Compound	Symmetry	Functional	Result
ScRh3	Pm-3m	DFT-r2SCAN	volume-normalized absorption cross section of a small nanosphere in water (400–700 nm) 15 μm²/μm³; volume-normalized absorption cross section of a small nanosphere in water (700–1350 nm) 1.9 μm²/μm³
Mg30CoNbO32	P4/mmm	r²SCAN+U	absolute value of the nuclear quadrupole coupling constant of niobium 69.2 MHz; position of the highest-frequency peak in the niobium NQR spectrum 11.5 MHz
tetragonal Pd9V2Hf	I4/mmm, tetragonal	DFT-r2SCAN	formation energy per atom -0.46 eV per atom
triclinic Bi9Ba11O30	P-1, triclinic	DFT-r2SCAN	calculated bandgap energy 0.00 eV
cubic SmLiCs2Br6	Fm-3m, cubic	r²SCAN+rVV10 shifted to the HSE06 gap	lowest photon energy with direct absorption coefficient α_dir ≥ 10 μm⁻¹ 5.52 eV; direct optical absorption coefficient α at λ = 589 nm 0.00 per μm; limiting efficiency of a 0.5-micrometre-thick solar cell based on the direct absorption spectrum 0.0 %
monoclinic VFrP2S7	C2, monoclinic	r²SCAN+rVV10	hull distance 0.0 meV per atom; mass per unit volume 3.34 g/cm³; DFT+SOC formation energy -0.775 eV per atom
RhCu5Au4	P4/mmm	DFT-r2SCAN	(ρλ)_max (worst transport axis) 19.7 ×10⁻¹⁶ Ω m²
tetragonal Pd9Mg2Sb	P4/mmm, tetragonal	DFT-r2SCAN	density of states at the Fermi level 0.82 per eV per atom
monoclinic Co3Nb2MgSb3	Cc, monoclinic	DFT-r2SCAN	effective mass of holes at 9° to the c-axis 1.4 m0; hole eff. mass (9° from bc-plane normal) 8.3 m0; hole effective mass along the b axis 11 m0
tetragonal IrNi2Nb	P4/mmm, tetragonal	DFT-r2SCAN	reflectance trough wavelength 480 nm; reflectance at the dip 60 %
tetragonal MoTa2Ti	P4/mmm, tetragonal	DFT-r2SCAN	unscreened free-carrier plasma energy ħω_p 5.27 eV; smallest principal value of unscreened ħω_p 4.07 eV; lowest plasmon frequency 14.47 eV; Q_LSP (−ε′/ε″) at 633 nm 0.13; solar-weighted absorptance of an optically thick sample 37 %; light transmittance τv of a 10 nm layer 26 %
tetragonal VYbLi2F8	I-4, tetragonal	DFT-HSE06	calculated bandgap energy 4.19 eV